gas-phase reaction CoCp(CO)2 + SiH(NH2)3 → CoH(CO)2 + Si(NH2)3(cyclo[CHCHCHCHCH]), second reactant: a molecular model of a hydride on nitride; surface modeled: silicon nitride / ωB97M-V//ωB97X-D3(BJ) (remark: not checked against measurements; the saddle lies below the separated products; another of the model's groups binds in the highest saddle, which may lie too low) / activation enthalpy at 298 K (from separated reactants, triplet path): 115.0 kJ/mol